Simulation summary

When Al2CaPt3 (P6/mmm, No. 191) is calculated with r2SCAN, the calculated fundamental gap including spin–orbit effects is 0.00 eV.